Computed values

Formula; Symmetry; System; Functional; Volume [Å³/atom]
monoclinic WTiV2O8; No. 12; +3% uniaxial strain along [100]; PBE; 10.8